| Formula | Case | Functional | Remark | Thermochemical onset at 0 K [eV] |
|---|---|---|---|---|
| gas-phase ion-pair formation e⁻ + GeCl2(NEt2) → GeCl(NEt2)⁺ + Cl⁻ + e⁻ | - | ωB97M-V//ωB97X-D3(BJ) | not checked against measurements | 6.48 |
| dissociative electron attachment to gas-phase IrCl(OH) forming OH⁻ and IrCl | - | B2GP-PLYP-D3(BJ)//ωB97X-D3(BJ) | not checked against measurements | 2.06 |
| dissociative (e,2e) reaction of gas-phase SnS leading to S⁺ and atomic Sn | - | PBE0-D3(BJ)//ωB97X-D3(BJ) | not checked against measurements; an atom's spin-orbit lowering may be too small | 15.20 |
| the gas-phase dissociative ionization e⁻ + Co(acac) → Co⁺ + acac + 2 e⁻ | acac: acetylacetonato | B2GP-PLYP-D3(BJ)//ωB97X-D3(BJ) | not checked against measurements; spin-contaminated; an electronic state is unsure | 10.69 |
| the gas-phase dissociative ionization e⁻ + BMe2(OCH2CF3) → BMe(OCH2CF3) + CH3⁺ + 2 e⁻ | - | ωB97M-V//ωB97X-D3(BJ) | not checked against measurements | 14.25 |
| gas-phase reaction e + Pt(CO)3(NH3) → CO⁺ + Pt(CO)2(NH3) + 2e | - | B2GP-PLYP-D3(BJ)//ωB97X-D3(BJ) | not checked against measurements | 14.79 |
| the gas-phase dissociative ionization e⁻ + MnCl(CO)3 → Mn(CO)3 + Cl⁺ + 2 e⁻ | - | B2GP-PLYP-D3(BJ)//ωB97X-D3(BJ) | not checked against measurements; spin-contaminated | 17.83 |
| gas-phase dissociative electron attachment e⁻ + TiCl2(OtBu) → TiCl(OtBu)⁻ + Cl | - | ωB97M-V//ωB97X-D3(BJ) | not checked against measurements | 3.73 |